Computed values

crystal & system & theory & remark & isotropic ²⁹Si hyperfine coupling a [MHz] & axial ²⁹Si hyperfine coupling b (A∥ = a + 2b) [MHz] \\
\hline
silicon-I & W on a lattice site (W$_{Si}$), charge 0, spin 1, about Td symmetry, nucleus: Si with 3 Si at 2.36 Å and 1 W at 2.45 Å, 2.45 Å from the atom with the most spin, mean of 4 alike & PBEsol on HSE06 geometries & the isotropic part lacks core polarization & 23.6 & 0.58 \\